Simulation summary

Compound	Symmetry	Method	Bulk elastic modulus [GPa]
Ti5Rh6Ge	P2/m, no. 10	r2SCAN	208